Computed values

Within r2SCAN+rVV10//rev-vdW-DF2, O3* on tmm-precovered Ru(0001) (2.9 tmm/nm²) (1.02 nm² cell, tmm: trimethylenemethane) (remark: the same calculation in rev-vdW-DF2 missed its lab check on clean surfaces; the program warned about an electronic state; includes a transfer of charge that depends on the cell, and is probably overstated; an adsorbed state may be short-lived; only a state on top of the layer, and a chemisorbed one may have been missed; it may split as it lands) is found to have a binding energy to the surface (negative if bound) of -1.09 eV.

Within ωB97M-V//r2SCAN+rVV10, Cl2 on the hydroxylated (001) facet of monoclinic-phase HfO2 bearing 7.6 bridging OH nm⁻² (0.95 intact molecules per nm²) (remark: not checked against measurements) is found to have a ΔE_ads (negative means binding) of -0.36 eV.

Within rev-vdW-DF2, N2 adsorbed on Mo(110) precovered with 1.1 PhMe per nm² (surface cell area 1.75 nm²) (remark: this method missed its lab check on clean surfaces) is found to have a binding energy to the surface (negative if bound) of -1.63 eV.

Within rev-vdW-DF2, CH3CH(CH3)OH adsorbed on Ir(111) precovered with 2.9 CH2CHCH2 per nm² (1.03 nm² cell) (remark: this method missed its lab check on clean surfaces; the layer rearranges into a higher form than its reference, and a lower one may exist) is found to have a binding energy to the surface (negative if bound) of -0.59 eV and an adsorption energy relative to that on the clean surface (positive = destabilized) of 0.27 eV.

CH3OH adsorbed on Rh(111) precovered with 11.9 O per nm² (1.01 nm² cell) was studied in r2SCAN+rVV10//rev-vdW-DF2 (remark: the same calculation in rev-vdW-DF2 missed its lab check on clean surfaces; the slab's lower magnetic state isn't used), where its binding energy to the surface (negative if bound) equals -1.03 eV and its adsorption energy relative to that on the clean surface (positive = destabilized) equals -0.21 eV.

Within r2SCAN+rVV10, dicobalt hexacarbonyl tert-butylacetylene adsorbed on Si(100)-(2×1), with one NH2 and one H on each dimer, and every NH2 on the same side of the row (0.42 intact molecules per nm²) (remark: not checked against measurements) is found to have a ΔE_ads (negative means binding) of -0.73 eV.

Co/Si-terminated CoSi2(110) with adsorbed SiHI3 was studied in r2SCAN+rVV10//rev-vdW-DF2 (remark: the same calculation in rev-vdW-DF2 missed its lab check; some starts fell apart, so it may be short-lived), where its binding energy to the surface (negative if bound) equals -1.22 eV and its formation energy taking HI(g), SiH4(g) and H2(g) as reference states equals -3.32 eV.

Within HSE06-D3//r2SCAN+rVV10, H2 adsorbed on the clean GaN(10-10) surface (1.01 intact molecules per nm²) (remark: not checked against measurements; at best metastable, as a reacted form is lower in r2SCAN+rVV10) is found to have a ΔE_ads (negative means binding) of -0.19 eV.

CH4 adsorbed on Ge(100)-(2×1), with one SH and one H on each dimer, and every SH on the same side of the row (coverage 0.78 per nm², intact) was studied in ωB97M-V//r2SCAN+rVV10 (remark: not checked against measurements), where its ΔE_ads (negative means binding) equals -0.16 eV.

SiMe4 adsorbed on hydroxylated bixbyite In2O3(111), with 3.4 bridging OH per nm² (0.56 intact molecules per nm²) was studied in ωB97M-V//r2SCAN+rVV10 (remark: not checked against measurements), where its ΔE_ads (negative means binding) equals -0.62 eV.

cyclo[CH2CH2CH2CH2CH2] adsorbed on an Al/Cu-terminated η2-CuAl(001) slab (axes b < c < a) was studied in rev-vdW-DF2 (remark: this method missed its lab check), where its binding energy to the surface (negative if bound) equals -0.42 eV and its ΔE_form (ref. CH4(g) and H2(g)) equals 3.04 eV.